hexagonal V4GaSnN2 (space group P-6m2)
functional: r2SCAN
C11: 191 GPa
C12: 78.4 GPa
C13: 80.7 GPa
C33: 247 GPa
C44: 81.4 GPa